formula & method & minimum W(ads)-W(surf) bond distance [angstrom] & shortest interfacial Br–W bond, adsorbate Br to surface W [angstrom] & shortest interfacial H–W bond, adsorbate H to surface W [angstrom] & W–Br bond length in the adsorbate [angstrom] & W–H bond length in the adsorbate [angstrom] \\
\hline
WHBr adsorbed on W(110) & rev-vdW-DF2 & 2.50 & 2.75 & 1.90 & 2.53 & 1.83 \\